First-principles data

crystal & case & functional & remark & stretched Al-Cl bond length in the TS geometry (bond breaking) [Å] & q_Bader(ads) at the TS [e] & ΔZPE‡ (forward) [eV] \\
\hline
Al(CH3)2Cl* dissociation to Al(CH3)2* + Cl* on the (100) face of Al-terminated RuAl carrying 6.5 CH3 per nm² & in-plane cell area 1.07 nm² & rev-vdW-DF2 & the saddle has no imaginary mode on a rigid slab; the layer rearranges into a higher form than its reference, and a lower one may exist & 3.14 & -0.38 & 0.05 \\
AlCl3(ads) → AlCl2(ads) + Cl(ads) over Cp-precovered (3.7 per nm²) Al/Ni-terminated NiAl(110) & in-plane cell area 1.64 nm² & rev-vdW-DF2 & the saddle has no imaginary mode on a rigid slab & 3.82 & -0.37 & -0.01 \\